DFT results

Q: What does PET-OMat-S (machine-learned potential) give for PtCo3 [Pm-3m]?
A: The bulk modulus B is 118 GPa.

Q: What does WC give for MnAu2Ga [Pmmm]?
A: The electronic density of states near the Fermi level (within about 0.4 eV) is 0.494 states/eV per atom and the maximum local spin moment is 3.562 Bohr magnetons.

Q: What does rVV10 give for C4H9PO4S [Pc]?
A: The computed lowest direct bandgap is 3.787 eV.

Q: What does r2SCAN+SOC give for Sr4Sb2S [I4/mmm, no. 139]?
A: The volume per atom is 36.9 Å^3/atom.

Q: What does PET-OMat-S (machine-learned potential) give for Hf5NbCo4 [P4/mmm] (remark: without LO-TO splitting)?
A: The highest phonon wavenumber at q = 0 (without LO–TO splitting) is 200 cm^-1.

Task: estimate the DFT-r2SCAN result for Ca2PdAu3In2 [P3m1].
Answer: electronic density of states near the Fermi level (within about 0.2 eV) 0.454 states/eV per atom

Q: What does DFT-r2SCAN give for Al2NiB2 [P4/mbm, no. 127]?
A: The second-order elastic constant C44 is 78.32 GPa, the Poisson's ratio (Voigt–Reuss–Hill average) is 0.250, the polycrystalline P-wave velocity is 8.691 km s⁻¹, the isotropic aggregate V_S is 5.019 km s⁻¹ and the Debye temperature (elastic) is 779.6 K.

Task: estimate the DFT-r2SCAN result for ordered Hg0.5Cd0.5Se0.5Te0.5 [R3m, no. 160] (remark: without LO-TO splitting).
Answer: highest phonon wavenumber at q = 0 (without LO–TO splitting) 173 cm^-1